Formula  Symmetry  Case  Theory  Result
triclinic Bi6Ti4O17  #1  -  DFT-r2SCAN  volume 13.5 Å³/atom
Ni25Si9  P-3  -  DFT-r2SCAN  net magnetic moment 0.00 μB/atom
trigonal RbHf6N7  #156  -  DFT-r2SCAN  density 11.64 g/cm³; energy above competing phases 24 meV/atom; cohesive energy 6.92 eV/atom; states at Fermi level 0.13 per eV per atom
tetragonal ZrTaSi2AsS  #129  -  DFT-r2SCAN  formation energy -0.94 eV/atom
hexagonal LiTaO2  #194  neutral Ta vacancy (V_Ta)  DFT-r2SCAN  change of the net moment by a vacancy 1 μB
monoclinic Cs5RbPtTe2  #6  -  DD-r2SCANH with spin-orbit coupling  excess of the least direct gap over the band gap by DD-r2SCANH 0.00 eV
monoclinic CsCuTeS7  #4  -  r2SCAN+rVV10, at 300 K with vibrations  volume at 300 K with vibrations by r2SCAN 29.36 Å³ per atom
trigonal Cr2(TeO3)3  #165  -  DFT-r2SCAN  formation energy -1.44 eV/atom